r2SCAN+U gives LiMgFeF6 (Pc, monoclinic) a mean atomic volume of 11.2 A^3/atom.
r2SCAN+rVV10 gives ThC8 (Pmmm, orthorhombic) a mean atomic volume of 9.8 A^3/atom.
GGA-PBE predicts that Ti4Re3Pt (Im-3m, cubic) has a net spin moment of 0.00 μ_B/atom.
r²SCAN gives Ni5Ga3 (Cmmm, orthorhombic) a net spin moment of 0.00 μ_B/atom.